DFT-LDA predicts that In₃P₂Sb (100) [I4̄m2, no. 119] (8.6 Å film) has an electron affinity of 4.30 eV.

DFT (PBE) gives a neutral In-on-P antisite (next to 1 Ga and 3 In) in In4GaP2Sb3 [Cm] (30-atom cell) a mean outward shift of the defect site's first shell of neighbours of 0.172 Å and a largest shift of a host atom of 0.307 Å.

DFT (r2SCAN) predicts that neutral O at an interstitial site (Oᵢ) in Ga₅ScN₆ [R3, no. 146] (24-atom cell, from the pure elements) has a formation energy of 0.72 eV.

SevenNet-l3i5 (machine-learned potential) predicts that CrFeAs₂ [Pmc2₁, no. 26] (remark: doubtful: it relaxed to a cell whose proportions differ from the given one's by over 8%; without LO-TO splitting) has a highest zone-center phonon of 253 cm⁻¹.

PET-MAD-S 1.6 (machine-learned potential) predicts that Cu5Ag3 [I4/mmm] has a bulk modulus of 116 GPa.

DFT (PBE) predicts that Ta₂ReRu (110) [Fm3̄m, no. 225] (9.0 Å film) has a density of states within about 0.2 eV of the Fermi level of 0.696 states/eV per atom.

DFT (PBEsol) gives zirconium disilicide (ZrSi₂) [Fddd, no. 70] a density of states within about 0.2 eV of the Fermi level of 0.335 states/eV per atom.

PBE+D3(BJ) gives AlGa₂N₃ (100) [Imm2, no. 44] (7.9 Å film) an ionization energy of 5.55 eV.